First-principles data

r2SCAN+rVV10 predicts that TlSnAsF6 in P3, #143 has a hole effective mass in the ab plane of 13 m_0 and a hole effective mass along the c axis of 2.0 m_0.

r2SCAN gives LiHfON in P4/mmm, #123 an electron band mass of 0.10 m_0.

HSE06 predicts that Pb2FePaO8 in Cmmm, #65 has a computed smallest direct band-gap energy Eg,dir of 2.47 eV.

r2SCAN+U gives CaNiVO(PO4)2 in Pnma, #62 a formation enthalpy of -2.60 eV/atom.

r2SCAN gives Sc2ZrFe4Ge4 in Immm, #71 a mean Bader charge on scandium atoms of 1.52 e, a mean Bader charge on zirconium atoms of 1.60 e, a mean Bader charge on iron atoms of -0.05 e and a mean Bader charge on germanium atoms of -1.11 e.

r2SCAN predicts that Rb3AcNb2O8 in P-3m1, #164 has an electron density-of-states effective mass of 0.53 m_0, a conduction band effective density of states Nc at 300 K of 9.7e+18 cm^-3, an energy of the next conduction band above the lowest one of 0.19 eV, an effective mass of holes of 7.5 m_0, a density of states effective mass of holes of 13 m_0 and a hole effective density of states (Nv) at 300 K of 1.1e+21 cm^-3.

HSE06 predicts that FrCm2Cl8 in Cmmm has a computed band gap Eg of 0.00 eV.

r2SCAN predicts that Hf3Pt2Si3 in Cmcm, #63 has an imaginary dielectric function ε2 (interband only) at 3 eV of 15 and an imaginary dielectric function ε2 (interband only) at 5 eV of 10.

r2SCAN predicts that Sr2MgPd4Zn3 in P-4m2 has a N(EF) of 0.34 per eV per atom.

r2SCAN predicts that Na5Tb4Si4O16F in I-4, #82 has a F 2p PDOS per atom integrated over occupied states of 5.6 and a VBM-referenced center of mass of the occupied F 2p partial DOS of -3.27 eV.

r2SCAN predicts that Mg4Pt3Zn in I4/mmm, #139 has a N(EF) of 0.29 per eV per atom.

r2SCAN gives TaV5Mo4 in P4/mmm, #123 an average volume per atom of 14.6 Å³/atom.

r2SCAN+U predicts that Nb9WO25 in C2, #5 has a mean Bader charge on niobium atoms of 2.87 e, a mean Bader charge on tungsten atoms of 3.06 e and a mean Bader charge on oxygen atoms of -1.15 e.

r2SCAN predicts that Mo4Co3 in P6/mmm has a formation enthalpy of 0.12 eV/atom.

r2SCAN+rVV10 predicts that Sc4HfSb5 in Immm, #71 has a computed band gap Eg of 0.00 eV.

r2SCAN gives Rb3Sr3IrO8 in R-3m an Ir–O nearest-neighbor distance of 1.94 angstrom, a Sr–O nearest-neighbor distance of 2.41 angstrom and a Rb–O nearest-neighbor distance of 2.87 angstrom.